First-principles data

Compound & Space group & System & Method & Remark & Result \\
\hline
(101)-oriented Sr$_{2}$Ca$_{2}$P$_{2}$O surface & I4/mmm & terminated by half a plane of CaO over Sr & r2SCAN & - & calculated energy gap at the surface 1.31 eV \\
LuMn$_{0.75}$V$_{0.25}$O$_{3}$ & Pnma & statistically disordered mixed crystal & r²SCAN+U & - & enthalpy of formation -3.06 eV atom⁻¹ \\
Sb2Te2S & R-3m & Ni on Sb's site, in the growth that favours it most & r²SCAN+rVV10 with HSE06 band edges & further charges may be stable & formation energy at the VBM for charge state -1 0.90 eV; formation energy at the VBM for charge state -2 1.52 eV; formation energy at the VBM for charge state -3 1.84 eV \\
monoclinic Ba2 Se4 Sn1 Sr1 & P2/m, no. 10 & (10-1) facet, BaSnSe2-terminated, with Se beneath, from the bulk band edges & r²SCAN+rVV10 & - & E$_{vac}$ − E$_{VBM}$ 4.67 eV \\